Calculated properties

| Formula | Space group | System | Theory | Remark | Bulk modulus [GPa] |
|---|---|---|---|---|---|
| monoclinic NbW6MoPt4 | Pm, #6 | - | SevenNet-l3i5 (machine-learned potential) | - | 284 |
| ZnSnPSb | I212121 | - | GGA-PBEsol | - | 58 |
| rhombohedral B4Ge | R-3m, #166 | - | PET-OMat-S (machine-learned potential) | - | 134 |
| orthorhombic Mo3ReS8 | Pmm2, #25 | - | GFN1-xTB (tight binding) | doubtful: it relaxed to a cell whose proportions differ from the given one's by over 8% | 52 |
| tetragonal TiNiGe | P4/nmm, #129 | - | MACE-MPA-0 (machine-learned potential) | - | 145 |
| orthorhombic SnGeSi2O8 | Imm2, #44 | - | GGA-PBEsol | - | 237 |
| Sn3S2Se | P-3m1 | on the lattice of Cd3S2Se | GGA-PBEsol | - | 116 |
| Al2TeSe | R3m | - | PBE+D3(BJ) | - | 28 |
| CsCl-type ScAg | - | - | GGA-PBEsol | - | 92 |
| tetragonal WNbCN | P4/mmm, #123 | - | GGA-PBEsol | - | 357 |
| orthorhombic TaNbSb2 | Imm2, #44 | - | GGA-PBEsol | - | 143 |
| trigonal Ga3Al3P5As | P3m1, #156 | - | GFN1-xTB (tight binding) | - | 61 |
| orthorhombic MgZnO2 | Cmmm, #65 | relaxed from Cmmm structure 1 | rigid-ion Morse (force field) | - | 121 |
| B1 scandium phosphide | - | - | PET-OMAD-S (machine-learned potential) | - | 99 |
| trigonal CoNiCu2 | P3m1, #156 | - | PET-OMat-S (machine-learned potential) | - | 167 |
| Ni3PSn2Cl | R3m | - | PET-OMat-S (machine-learned potential) | - | 69 |